| Compound | System | Functional | Height of the hafnium atom over the uppermost atoms of the pristine surface [Å] | Δr(Hf) relative to the lattice site [Å] | Minimum Hf–Si interatomic distance [Å] | Minimum Hf–Ti interatomic distance [Å] | Bader effective charge of Hf [e] | max. host atom displacement [Å] |
|---|---|---|---|---|---|---|---|---|
| Si/Ti-terminated (131) surface of C54-type TiSi$_2$ containing one Hf-on-Ti point defect 2.8 Å deep | c > b > a cell setting | rev-vdW-DF2 | -2.78 | 0.05 | 2.62 | 3.10 | 1.15 | 0.12 |